First-principles data

DFT-r2SCAN run on vacancy-compensated Sr-doped Pca2₁ ZrO₂, Sr on 6.25% of cation sites and vacancies on 3.12% of O sites, one Zr₃₀Sr₂O₆₂ quasi-random supercell as a single-domain (001) film, equibiaxial strain of -2%, Voigt axes set with 1 on the long axis and 3 on the polarization vector counted from the fluorite structure (remark: not checked against measurements; functionals disagree widely) finished: piezoelectric strain coefficient d33,f of a clamped thin film, normal to the film plane = -2.32 pm/V
scalar-relativistic r²SCAN run on two-atom system of uncharged Na and Y in free space, different orbitals for different spins, lowest state found finished: total spin squared ⟨S²⟩ at an interatomic distance of 1.8 Å = 2.06, total spin squared ⟨S²⟩ at an interatomic distance of 2 Å = 2.10, total spin squared ⟨S²⟩ at an interatomic distance of 2.2 Å = 2.13, total spin squared ⟨S²⟩ at an interatomic distance of 2.4 Å = 2.15, total spin squared ⟨S²⟩ at an interatomic distance of 2.6 Å = 2.18, total spin squared ⟨S²⟩ at an interatomic distance of 2.8 Å = 2.19